Simulation summary

Task: estimate the DFT (PBEsol) result for the (10-10) facet of trigonal lithium hexafluorohafnate (Li2HfF6) [P-31m] (8.6 Å thick layer).
Answer: E_surf 0.28 J m⁻²

Task: estimate the DFT (PBEsol) result for the (10-10) surface of wurtzite AlP [P63mc] (10.0 Å film) (remark: doubtful: it includes the strain energy of another functional's geometry).
Answer: E_surf 0.88 J m⁻²